BSe (P-3m1) | r²SCAN+D3(BJ) | theoretical band gap: 2.2 eV